Calculated properties

At the BLYP level, trigonal RhCo₄Ni (P3m1) (+2.25% strain along the [11̄00] axis, no transverse cell relaxation) shows a net spin moment of 1.31 Bohr magnetons per atom. At the MACE-MPA-0 (machine-learned potential) level, MoIr3 (Pm-3m) shows a min. optical phonon freq. at Γ (imag. as negative) of 105.1 1/cm. At the DFT (PBEsol) level, Mo2Si3Ge (Amm2) shows an electronic DOS in a window of about ±0.2 eV centered on the Fermi energy of 0.097 states/eV per atom. At the DFT (PBEsol) level, a freestanding sheet of BiSbTa₂O₄S₄ (remark: doubtful) shows an electron affinity of 4.03 eV. At the r2SCAN meta-GGA level, orthorhombic ordered Al₀.₅Ga₀.₅BN₂ (Amm2) (+2% strain along the [001] axis, no transverse cell relaxation) shows an effective mass of electrons of 0.48 m0. At the r2SCAN meta-GGA level, cubic ZrCoSb (F4̄3m) (in the ZrCoBi lattice) shows an effective mass of electrons of 1.72 m0. According to DFT (PBEsol), tetragonal ordered Cs₀.₅K₀.₅GeCl₃ (P4/mmm) has a directionally averaged hole effective mass (harmonic mean) of 0.055 m0. At the PET-OMAD-S (machine-learned potential) level, trigonal Ti₅HfCN₅ (P3m1) shows a ΔE_f of -1.79 eV per atom.